Computed values

At the OFR2 level, Ti2VSSe5 in P3m1 shows a net magnetic moment μ of 0.1 Bohr magnetons per atom. According to PBEsol, Cr3NbZr2N6 in P3m1 (on the lattice of Cr3NbTi2N6) has a net magnetic moment μ of 0.5 Bohr magnetons per atom. According to rev-vdW-DF2+SOC, CrSCl in P3m1 has a net magnetic moment μ of 1.0 Bohr magnetons per atom. At the r²SCAN+rVV10 level, MoSnSe4 in Imm2 (lattice fixed to that of ZrSnSe4) shows a net magnetic moment μ of 0.3 Bohr magnetons per atom. At the PBEsol level, CuCdF5 in C2/m shows a net magnetic moment μ of 0.1 Bohr magnetons per atom. At the PBEsol level, CrRhPtPd in P4mm (+1.5% (100) biaxial strain) shows a net magnetic moment μ of 0.0 Bohr magnetons per atom. According to WC, TiFe2In in P4/mmm (two-up, two-down spin sequence) has a net magnetic moment μ of 0.0 Bohr magnetons per atom. At the PBEsol+SOC level, Fe11Si5 in Pm-3m shows a net magnetic moment μ of 0.8 Bohr magnetons per atom. According to PBEsol, FePd2Ni in I4/mmm has a net magnetic moment μ of 1.1 Bohr magnetons per atom. According to PBEsol, CaCu3O4 in Cmmm (uniaxial [010] strain of -1%) has a net magnetic moment μ of 0.0 Bohr magnetons per atom. At the PBEsol+U level, TmMg3 in Pm-3m (lattice fixed to that of TmIn3) shows a net magnetic moment μ of 0.3 Bohr magnetons per atom. At the LDA level, MgFeIr in Imma (two-up, two-down spin sequence) shows a net magnetic moment μ of 0.0 Bohr magnetons per atom. According to LDA, LaNd2SnO in P4/mmm has a net magnetic moment μ of 1.5 Bohr magnetons per atom. According to PBEsol, Hf3FeRh2 in P4/mmm has a net magnetic moment μ of 0.0 Bohr magnetons per atom. At the MN15-L level, Ca3IrO6 in Fm-3m shows a net magnetic moment μ of 0.3 Bohr magnetons per atom. According to TM, TiAu2 in I4/mmm (+2.4% shear strain between [100] and [001]) has a net magnetic moment μ of 0.1 Bohr magnetons per atom.